PBEsol at r2SCAN's lattice predicts that a N(C)-Ge(C) pair in carbon in No. 227 (Cs geometry, charge q = -1) has a mean separation of the defect's nitrogen atom from 2 neighbouring carbon atoms of 1.377 angstrom.